[GGA-PBEsol] Sr2PtI, slab model of the (010) surface, about 9 Å thick (on the ordered crystal's own axes): density of states within about 0.2 eV of the Fermi level = 0.458 states/eV per atom
[GGA-PBEsol] CrPdP (#189): density of states within about 0.2 eV of the Fermi level = 0.402 states/eV per atom, spin polarisation near the Fermi level = 54.40 %, largest spin moment on one atom = 2.926 μB
[GGA-PBEsol] (110) Mn2CoZn surface (#99), 4.0 Å film: density of states within about 0.2 eV of the Fermi level = 1.252 states/eV per atom, spin polarisation near the Fermi level = -27.34 %, largest spin moment on one atom = 3.158 μB
[HSE06 hybrid DFT] (11-20) Pt2PdGe4 surface (#166), 6.0 Å film: density of states within about 0.2 eV of the Fermi level = 0.360 states/eV per atom
[WC] (110) AuInSb surface (#216), 9.4 Å film (remark: doubtful): density of states within about 0.2 eV of the Fermi level = 0.521 states/eV per atom
[HSE06 hybrid DFT] Mg3ZnGa4 (Immm), (100) surface, 6.0 Å film: density of states within about 0.2 eV of the Fermi level = 0.327 states/eV per atom
[r2SCAN meta-GGA] IrCu, (100) film, about 11 Å thick ({111} on the underlying cubic axes), with Ag for the outermost Cu: density of states within about 0.2 eV of the Fermi level = 1.163 states/eV per atom
[HSE06 hybrid DFT] (001) Mg2Pd4Sn3 surface (#12), 9.1 Å film: density of states within about 0.2 eV of the Fermi level = 0.573 states/eV per atom
[HSE06 hybrid DFT] (001) CaNi4Sn6 surface (#121), 14.0 Å film: density of states within about 0.2 eV of the Fermi level = 0.318 states/eV per atom
[GGA-PBEsol] CaAg2In (#225): density of states within about 0.2 eV of the Fermi level = 0.432 states/eV per atom, mean Fermi velocity = 8.137 10⁵ m/s
[HSE06 hybrid DFT] (010) Ba2SrAg surface (#62), 5.5 Å film: density of states within about 0.2 eV of the Fermi level = 0.948 states/eV per atom
[HISS] (001) Pd3CuZn surface (#63), 4.0 Å film: density of states within about 0.2 eV of the Fermi level = 0.297 states/eV per atom
[r²SCAN+SOC] (001) Ag4ZnIn2 surface (#12), 14.6 Å film (remark: doubtful): density of states within about 0.2 eV of the Fermi level = 0.322 states/eV per atom
[r²SCAN-L] Ru2RhAl3 (#123): density of states within about 0.2 eV of the Fermi level = 0.633 states/eV per atom
[HSE06 hybrid DFT] (100) Co2PdSi2 surface (#127), 6.6 Å film: density of states within about 0.2 eV of the Fermi level = 0.276 states/eV per atom, spin polarisation near the Fermi level = -24.32 %, largest spin moment on one atom = 1.703 μB
[r2SCAN meta-GGA] RhAu2Zn3 (P4/mmm), (110) surface, 8.6 Å film (remark: doubtful): density of states within about 0.2 eV of the Fermi level = 0.343 states/eV per atom
[mBEEF] BaAuO2 (#194) (remark: doubtful: a missing or small moment may come from starting with too little spin, or none): density of states within about 0.2 eV of the Fermi level = 1.653 states/eV per atom
[HSE12s] (100) YTe2 surface (#129), 11.0 Å film (remark: doubtful): density of states within about 0.2 eV of the Fermi level = 0.379 states/eV per atom
[r2SCAN meta-GGA] ScAgZn2 (#225): density of states within about 0.2 eV of the Fermi level = 0.354 states/eV per atom, mean Fermi velocity = 6.249 10⁵ m/s
[GGA-PBEsol] ScAg8Zn2, (110) film, about 8 Å thick (on the ordered crystal's own axes), with Cd for the outermost Ag: density of states within about 0.2 eV of the Fermi level = 0.454 states/eV per atom
[r2SCAN meta-GGA] (110) NiPS surface (#14), 7.7 Å film: density of states within about 0.2 eV of the Fermi level = 0.417 states/eV per atom
[r2SCAN meta-GGA] (10-10) MgHfAs2 surface (#166), 6.6 Å film: density of states within about 0.2 eV of the Fermi level = 0.385 states/eV per atom
[r2SCAN meta-GGA] Sr2Au2Sb (Immm): density of states within about 0.2 eV of the Fermi level = 0.415 states/eV per atom
[HISS] (100) Mg5LaY2 surface (#139), 10.6 Å film: density of states within about 0.2 eV of the Fermi level = 0.843 states/eV per atom